Computed values

According to r²SCAN, orthorhombic Mo2CoIr in Pmm2, orthorhombic has a magnetic moment of 0.00 μB per atom.